Simulation summary

Compound & Symmetry & Case & Theory & Remark & Result & experimental value \\
\hline
CaZn2As2 & P-3m1 & - & r²SCAN & - & density 5.12 g/cm³; energy above competing phases -95 meV/atom; cohesive energy 2.95 eV/atom & density 5.06 g/cm³ (CaAl2Si2 type, X-ray density, X-ray diffraction) \\
Al2CS & No. 33 & (100) surface & r²SCAN & - & surface energy 1.52 J/m² & - \\
Mg2TiIr5B2 & P4/mbm & - & r²SCAN & - & volume 13.2 Å³ per atom & - \\
Sc5Au4Tl & R-3m & - & r²SCAN & - & volume 20.1 Å³ per atom & - \\
Pd8Ga2P (palladium gallium phosphide) & No. 12 & - & r²SCAN & - & bulk modulus 163 GPa & - \\
AsSe2 & No. 12 & - & HSE06 & - & calculated least direct gap 0.91 eV & - \\
LiPbI3 & R-3 & - & r2SCAN+rVV10 & - & magnetic moment 0.00 μB per atom & - \\
Cr3NiP4 & Pm & - & r²SCAN & - & shear modulus 105 GPa; Young's modulus 239 GPa & - \\
Mn3Al2B2 & Cmmm & no spin & r²SCAN & - & bulk modulus 226 GPa & - \\
half-Heusler IrZrAs & - & - & r²SCAN & - & shear modulus 68 GPa; Young's modulus 179 GPa & - \\
Mg3CdS4 (magnesium cadmium sulfide) & No. 215 & tungsten dopant on a magnesium site & r2SCAN, against HSE06's band edges & - & defect's donor level, below the conduction-band bottom 0.48 eV; defect's acceptor level, above the valence-band top 3.29 eV; defect's deepest level, from the nearer band edge 1.71 eV & - \\
AgCd2InS4 (silver cadmium indium sulfide) & No. 31 & - & r²SCAN & - & binding energy of a hydrogen-like donor 26.9 meV; orbital radius of a hydrogen-like donor 29.5 Å; static permittivity that screens a point charge 9.1 & - \\
In2TeSe4 & No. 12 & - & HSE06 & - & calculated least direct gap 1.78 eV; calculated band gap with spin-orbit coupling 1.33 eV & - \\
Ti3Ge2 (titanium germanide) & No. 127 & (201) surface & PBEsol & - & surface energy 2.00 J/m² & - \\
AgPrOSe & No. 129 & - & HSE06 & - & density 7.20 g/cm³; energy above competing phases -18 meV/atom & - \\
La6Ir3Ga intermetallic & No. 38 & (111) surface & r²SCAN & - & surface energy 0.71 J/m² & - \\
Mn3TeO6 (trimanganese tellurate) & No. 148 & (0001) surface & r²SCAN & - & surface energy 0.74 J/m² & - \\
Fe5Ni2 intermetallic & No. 12 & - & r²SCAN & - & density 8.12 g/cm³; energy above competing phases 34 meV/atom; cohesive energy 4.70 eV/atom; states at Fermi level 0.73 per eV per atom & - \\
Y2Mo4O15 (yttrium molybdenum oxide) & No. 14 & - & G₀W₀@r2SCAN (with r2SCAN's spin-orbit coupling added) & - & calculated least direct gap by G0W0 with spin-orbit coupling 5.80 eV; calculated excess of the least direct gap over the band gap by G0W0 with spin-orbit coupling 0.05 eV & - \\
Bi3O2S3 & No. 139 & magnesium at an interstitial site & the study of a defect (r2SCAN+rVV10, against HSE06's band edges) & - & defect's formation energy in mid-gap, under the growth that favours it 2.46 eV; interstitial's formation energy in mid-gap, from its element -1.84 eV & - \\
kalicinite (potassium hydrogen carbonate) & - & scheme: MBD-FI, parts: layers & HSE06+TS (on r2SCAN+rVV10's structures) & unreliable with an alkali metal & exfoliation energy in HSE06+TS 88.3 meV/Å² & - \\
PaIn12Sb3O28 & No. 12 & - & HSE06 & - & calculated band gap 2.28 eV & - \\
Ir3Si2 (iridium silicide) & No. 164 & (0001) surface & r²SCAN & - & surface energy 2.21 J/m² & - \\
InAl3N4 (indium aluminum nitride) & No. 8 & copper dopant on an indium site & the study of a defect (r2SCAN, against HSE06's band edges) & - & defect's formation energy in mid-gap, under the growth that favours it 2.59 eV & - \\